Computed values

NiZn$_{3}$(111) surface (Pm$\bar{3}$m) by r2SCAN meta-GGA → r2SCAN-calculated energy of nondissociative adsorption of H$_{2}$S -0.12 eV